First-principles data

[r2SCAN] Al2PtNiLa [P4/nmm, No. 129]: magnitude of e²qQ/h at the Ni site = 14.6 MHz, frequency of the uppermost Ni NQR line = 7.29 MHz
[r2SCAN] Ru4VTi5 [P4/mmm, No. 123]: mean Ti Bader volume = 9.8 Å³, mean V Bader volume = 17.1 Å³, mean Ru Bader volume = 20.3 Å³
[r2SCAN+rVV10] PtF5 [C2/c, No. 15]: rate of change of the band gap with pressure = -26.5 meV/GPa, theoretical band gap volume deformation potential = 0.64 eV, theoretical rate of change of the minimum vertical gap with the natural logarithm of volume = 0.64 eV, d(log moment)/d(log volume) = 0.24, inverse volume compressibility = 24.1 GPa
[r2SCAN] PdSrGeN [P4/nmm, No. 129]: d_NN(Ge–N) = 1.80 angstrom, d_NN(Pd–Ge) = 2.51 angstrom, d_NN(Sr–N) = 2.52 angstrom